DFT results

A neutral Zr monovacancy in CuRh2Zr (Fm-3m, No. 225) (32-atom cell) was studied in SOGGA, where its density of states within about 0.4 eV of the Fermi level equals 0.779 states/eV per atom.
Within LDA, ZrCuSn (Pnma) is found to have a density of states within about 0.4 eV of the Fermi level of 0.473 states/eV per atom.
Within PBEsol, Ga3Bi (P4mm) is found to have a density of states within about 0.4 eV of the Fermi level of 0.448 states/eV per atom.
Ca2PdAu (P4/mmm) was studied in TM, where its density of states within about 0.4 eV of the Fermi level equals 0.471 states/eV per atom.
Within optB88-vdW, an Al-for-Si substitution in Co3Si (P63/mmc, No. 194) (1 in 6) is found to have a density of states within about 0.4 eV of the Fermi level of 1.424 states/eV per atom, a spin polarisation near the Fermi level of -44.39 %, a net spin moment of the cell of 17.31 μB and a largest spin moment on one atom of 1.020 μB.
An Al-for-In substitution in Ge2InSr5 (Fmmm, No. 69) (1 in 4) was studied in r²SCAN+rVV10, where its density of states within about 0.4 eV of the Fermi level equals 0.722 states/eV per atom.
A Ni-for-Si substitution in ScSi4TiZr4 (P4/m, No. 83) (1 in 16) was studied in r2SCAN, where its density of states within about 0.4 eV of the Fermi level equals 0.823 states/eV per atom.
Within HSE06, AlSb4SnZr10 (I422, No. 97) is found to have a density of states within about 0.4 eV of the Fermi level of 0.538 states/eV per atom.
Neutral interstitial O in Ge3Sb2Se3Te3 (P1, No. 1) (33-atom cell) was studied in optB86b-vdW, where its density of states within about 0.4 eV of the Fermi level equals 0.293 states/eV per atom.
A S-for-P substitution (site 1 of 3) in As3NbP3Ta5 (P3m1, No. 156) (1 in 9) was studied in HSE06, where its density of states within about 0.4 eV of the Fermi level equals 0.136 states/eV per atom.
Within HSE06, a neutral Ge-on-Ni antisite in Ge2NiSr (R-3m, No. 166) (32-atom cell) is found to have a density of states within about 0.4 eV of the Fermi level of 0.245 states/eV per atom.
A neutral Zr monovacancy (10-fold site) in CoSi3Zr3 (C2/m, No. 12) (42-atom cell) was studied in PBEsol, where its density of states within about 0.4 eV of the Fermi level equals 0.546 states/eV per atom.